Calculated properties

When Tl2SnF6 in P-3m1, no. 164 is calculated with r2SCAN+rVV10, the formation energy from the elements is -2.5 eV atom⁻¹.
We ran r2SCAN meta-GGA on the Pt3Zn (0 0 1) surface in P2/m, no. 10 and found that its surface formation energy is 1.4 J/m².
We ran r2SCAN meta-GGA on Hf2GaN in P63/mmc, no. 194 and found that its formation energy from the elements is -1.2 eV atom⁻¹.
When AcRh2B2 in Fddd, no. 70 is calculated with r2SCAN meta-GGA, the mass density is 9.58 g cm⁻³, the atomisation energy per atom is 6.05 eV atom⁻¹ and the total density of states (TDOS) at EF is 0.352 per eV per atom.
When HfO2: monoclinic HfO2 with 1 F and 2 H added, in charge state +1, structure 595fac is calculated with our DFT code (PBEsol), the energy referenced to the starting point is -0.24 eV.
When BaAg2S2 in P-3m1, no. 164 is calculated with HSE06 hybrid DFT, the calculated electronic band gap is 2.0 eV.
We ran DFT (PBE) on the Cu2ZrGa (1 1 1) surface in Fm-3m, no. 225 and found that its surface formation energy is 1.6 J/m².
When H2N–Si–NH–Si(O)–F dimers at +0.5% strain is calculated with VASP (PBE, initial state), the ΔBE(Si 2p, left atom) is 0.26 eV and the Si 2p chemical shift for the right-hand atom is 0.91 eV.
We ran the learned potential PET-MAD (on structures that it relaxed and DFT didn't) on orthorhombic SrHfO3 in Pnma, no. 62 (ion: Cu, by: interstitial) and found that its activation energy for interstitial copper hopping from a machine-learning force field is 0.95 eV and its 3D migration barrier of interstitial Cu (machine-learning potential) is 1.46 eV.
We ran r2SCAN meta-GGA on cubic RbMgCl3 and found that its hole self-trapping energy is 0.82 eV, its STH level depth is 2.72 eV and its hole polaron migration barrier is 0.26 eV.
When Si: silicon with 1 B added and 4 Si removed, in charge state −2, structure 2e0083 is calculated with our DFT code (PBEsol), the energy referenced to the starting point is -1.65 eV.
When Zr2ReOs in Fm-3m, no. 225 is calculated with r2SCAN meta-GGA, the atomic volume is 18 A^3/atom.
When Ga11As9Te2 in P3m1, no. 156 is calculated with r2SCAN meta-GGA, the formation energy from the elements is -0.4 eV atom⁻¹.
We ran r2SCAN meta-GGA on BiPO4 in Pbcn and found that its hole self-trapping energy is 0.56 eV and its STH level depth is 2.26 eV.
When Pr3Pd6Ga2 in Fmm2, no. 42 is calculated with r2SCAN meta-GGA (remark: 4f moments left out), the magnetic moment per atom is 0.0 μB/atom.
We ran DFT (PBEsol) on ZrMoRu2P2 in P21/m, no. 11 and found that its formation energy from the elements is -0.9 eV atom⁻¹.
We ran r2SCAN+rVV10 on ThPtAlGe2 in I4mm, no. 107 and found that its magnetic moment per atom is 0.0 μB/atom.
We ran RPBE on the (001) surface of GdPd3P in P4/nmm and found that its RPBE energy barrier for N2 dissociation from the molecularly adsorbed state is 2.80 eV, its RPBE activation energy for N2 dissociation from the gas phase is 2.56 eV, its RPBE energy of N2 fragments coadsorbed on neighboring sites is 2.29 eV, its N2 dissociation TS energy (RPBE) is 2.56 eV and its RPBE molecular adsorption energy of N2 is -0.25 eV.
When 1700 °C-grown diamond (C) B-doped to 10^20.1 cm⁻³ is calculated with HSE (25% exact exchange, 33% in cubic BN) defect energies in mass action, the log10 hole carrier concentration (cm-3) is 19.01 and the chemical-potential supersaturation is 0.217 eV.
We ran HSE06, with the vacuum from r2SCAN+rVV10 on the Li4TiS4 (0 0 1) surface in I222, no. 23 and found that its ionization energy (HSE06) is 7.93 eV and its HSE06 electron affinity of the most stable surface is 5.87 eV.
We ran RPBE on the La2Pt2InSnGe2 (1 1 2) surface in Pmmn, no. 59 and found that its DFT (RPBE) adsorption energy for H* is -0.11 eV, its CH3 adsorption energy (RPBE) is 0.75 eV and its energy of adsorption of H minus that of CH3 using the Hammer–Hansen–Nørskov revised PBE (RPBE) functional is -0.87 eV.
We ran r2SCAN meta-GGA on the NaReN2 (0001) surface in P63/mmc, no. 194 and found that its ionization potential is 2.4 eV.
When BaMo2P2 in I4/mmm, no. 139 is calculated with DFT (PBE), the atomic volume is 21 A^3/atom.
When CsSrY2Te4 in R-3m, no. 166 is calculated with DFT (PBE), the calculated electronic band gap is 0.0 eV.
We ran r2SCAN+rVV10 on LiYS2 in P-3m1, no. 164 and found that its magnetic moment per atom is 0.0 μB/atom.
When Mg3Ir in P63cm, no. 185 is calculated with r2SCAN meta-GGA, the mass density is 6.02 g cm⁻³, the energy above the convex hull of competing phases is -30 meV/atom, the atomisation energy per atom is 3.41 eV atom⁻¹ and the total density of states (TDOS) at EF is 0.34 per eV per atom.
We ran r2SCAN meta-GGA on AlN: AlN with 1 Ge added, and 1 Al and 2 N removed, in charge state −1, structure 0c6dc0 and found that its energy referenced to the starting point is -1.67 eV.
When a positive charge carrier (hole) in MgO subjected to −1% and +1% strains is calculated with HSE with exact exchange tuned to Koopmans' condition for each design, the energy lowering from the delocalized to the self-trapped state is 0.312 eV, the Ea (hopping) is 0.121 eV and the energy remaining after the hole is removed is 0.000 eV.
When Al2O3: α-Al2O3 with 1 Hf added, and 1 Al and 2 O removed, in charge state +1, structure dbd3cf is calculated with our DFT code (PBEsol), the energy referenced to the starting point is -0.21 eV.
We ran VASP (PBEsol with hybrid band edges) on WS2–25% MoS2 solid solution with 10^20.5 cm⁻³ Nb doping, grown at 1025 °C (anion share 1) and found that its log10 hole carrier concentration (cm-3) is 20.50, its acceptor binding energy is 0.184 eV and its chemical-potential supersaturation is 0.0987 eV.
We ran VASP (mBJ) on 8 µm of 2H-GaN, doped to 2e15 cm⁻³ and found that its reverse breakdown voltage is 1770 V and its electron drift velocity vd at breakdown is 0.975 10⁷ cm/s.
We ran r2SCAN meta-GGA on Cs2AuRhCl6 in P-3m1, no. 164 and found that its magnetic moment per atom is 0.0 μB/atom.